Calculated properties

tetragonal NbSi<sub>4</sub>C<sub>5</sub> in I-4m2, +0.5% [001] uniaxial strain
functional: DFT-PBE
density of states within about 0.2 eV of the Fermi level: 0.307 states/eV per atom
energy relative to the unstrained cell: 0.226 meV/atom
uniaxial stress, positive in tension: 1.346 GPa

trigonal TiCoNiSi<sub>6</sub> in P3m1, +1% [1-100] uniaxial strain
functional: AM05
remark: doubtful: the average over energy may be far from the value at the Fermi level itself, and can even change the other way
density of states within about 0.2 eV of the Fermi level: 0.254 states/eV per atom

trigonal PtCuAl in P3m1
functional: r2SCAN+rVV10
density of states within about 0.2 eV of the Fermi level: 0.424 states/eV per atom
mean Fermi velocity: 7.303 10⁵ m/s

trigonal MgCuZn<sub>2</sub>O<sub>4</sub> in P3m1
functional: DFT-PBEsol
density of states within about 0.2 eV of the Fermi level: 0.410 states/eV per atom
spin polarisation near the Fermi level: -43.49 %
largest spin moment on one atom: 0.277 μB

tetragonal Ba<sub>2</sub>TiRuO<sub>6</sub> in P4/mmm
functional: DFT-r2SCAN
density of states within about 0.2 eV of the Fermi level: 0.144 states/eV per atom
spin polarisation near the Fermi level: -83.20 %

cubic GaAlO<sub>3</sub> in Pm-3m
functional: DFT-PBE
density of states within about 0.2 eV of the Fermi level: 0.456 states/eV per atom
shear modulus (Hill average): 62.35 GPa
Young's modulus (Hill average): 166.0 GPa
elastic constant C11: 249.7 GPa
elastic constant C12: 121.6 GPa
elastic constant C44: 61.24 GPa

rock-salt TaC in Fm-3m
functional: DFT (LDA)
density of states within about 0.2 eV of the Fermi level: 0.318 states/eV per atom
mean Fermi velocity: 9.491 10⁵ m/s

AgCuH2O2 in No. 115
functional: DFT-PBE
density of states within about 0.2 eV of the Fermi level: 0.176 states/eV per atom

tetragonal InGaSeTe in P4mm
functional: optB88-vdW
remark: doubtful: the k-mesh, or the interpolation on it, may be too coarse
density of states within about 0.2 eV of the Fermi level: 0.439 states/eV per atom

orthorhombic PtNiAl<sub>2</sub> in Pmn2<sub>1</sub>, (100)-plane biaxial strain: -3%, cell clamped out of plane
functional: DFT-PBEsol
density of states within about 0.2 eV of the Fermi level: 0.327 states/eV per atom
energy relative to the unstrained cell: 26.92 meV/atom
mean in-plane stress, positive in tension: -11.22 GPa

HfNbO6Pb2 in P4/mmm, tetragonal, +0.75% equibiaxial strain in (001)
functional: DFT-PBEsol
density of states within about 0.2 eV of the Fermi level: 0.370 states/eV per atom
mean in-plane stress, positive in tension: 2.693 GPa

tetragonal LaYCu<sub>2</sub>Sb<sub>4</sub> in P4mm, +2.4% [100] uniaxial strain
functional: r2SCAN+rVV10
density of states within about 0.2 eV of the Fermi level: 0.323 states/eV per atom